- cubic ZnS(111)A/rhombohedral YOF(0001) interface: r2SCAN+rVV10 W_sep 0.689 J/m2, shortest distance across the interface 2.16 angstrom, dipole-induced potential shift at the interface 0.554 eV
- P-4m2 InGaP2(112) [zincblende (110)] on I-42d CuAlS2(101), fit 2: r2SCAN+rVV10 W_sep 0.954 J/m2, shortest distance across the interface 2.18 angstrom, dipole-induced potential shift at the interface -0.132 eV
- cubic GaSb(110)/half-Heusler DyNiSb(110) interface: r2SCAN+rVV10 W_sep 1.89 J/m2, shortest distance across the interface 2.64 angstrom, dipole-induced potential shift at the interface 0.556 eV
- rhombohedral BaTiO₃(112̄0)/cubic Cs₂PtCl₆(110) interface: r2SCAN+rVV10 W_sep 0.273 J/m2, shortest distance across the interface 2.82 angstrom, dipole-induced potential shift at the interface 0.220 eV
- orthorhombic LaScO₃(100) with a cubic ZrIr₃(110) overlayer: r2SCAN+rVV10 with HSE06 band edges (remark: this method failed a lab check: a barrier's change between two metals on one substrate) Schottky barrier to the conduction band 2.37 eV, Schottky barrier to the valence band 3.47 eV
- cubic RbGeI₃(100)/tetragonal CuInS₂(110) interface: r2SCAN+rVV10 W_sep 0.388 J/m2, shortest distance across the interface 2.44 angstrom, dipole-induced potential shift at the interface 0.439 eV
- Ti(0001)–CaF₂(111) interface: r2SCAN+rVV10 vertical distance across the interface 2.29 angstrom
- rhombohedral RbLuS₂(0001)/hexagonal InN(101̄0) heterojunction: r2SCAN+rVV10 with HSE06 band edges barrier height for holes going from RbLuS₂ to InN 1.07 eV, barrier height for electrons going from InN to RbLuS₂ 3.62 eV
- PtSTe on Mo0.75W0.25S2: r2SCAN+rVV10 interlayer binding energy 16.2 meV Å⁻², d_interlayer 3.64 angstrom, interface dipole (ID) -0.128 eV
- Ni(111)–Ta₂O₅(100) interface: r2SCAN+rVV10 (remark: this method failed a lab check: a work of adhesion's change between two substrates) W_sep 1.32 J/m2, adhesion work (no more than twice the surface energy of the metal) 1.32 J/m2, wetting angle θ 118 degrees
- orthorhombic AlGaN₂(100) [wurtzite (11-20)]/fluorite CaF₂(110) heterojunction: r2SCAN+rVV10 with HSE06 band edges barrier height for holes going from AlGaN₂ to CaF₂ 4.37 eV, barrier height for electrons going from CaF₂ to AlGaN₂ -0.734 eV
- fcc Au(110)/tetragonal Zr₃Te(110) interface: r2SCAN+rVV10 W_sep 4.38 J/m2, shortest distance across the interface 2.73 angstrom, contact potential difference V_CPD 1.52 eV
- bilayer with In2Se3-tet on top of MoTe₂: r2SCAN+rVV10 with HSE06 band edges (remark: this method failed a lab check: barrier for holes) barrier height for holes going from MoTe₂ to In₂Se₃-tet 0.370 eV
- rhombohedral ZnCO₃(101̄4)/X₁-La₂SiO₅(101̄) interface: r2SCAN+rVV10 W_sep 1.07 J/m2, shortest distance across the interface 1.89 angstrom, dipole-induced potential shift at the interface 0.913 eV
- orthorhombic Pb₂OClF(010)/cubic PbS(100) heterojunction: r2SCAN+rVV10 with HSE06 band edges barrier height for holes going from Pb₂OClF to PbS -2.56 eV, barrier height for electrons going from PbS to Pb₂OClF 0.331 eV
- tetragonal NbTe₄(100)/hexagonal LaZn₅(101̄0) interface, coincidence cell 2: r2SCAN+rVV10 W_sep 1.57 J/m2, shortest distance across the interface 2.56 angstrom, contact potential difference V_CPD 1.68 eV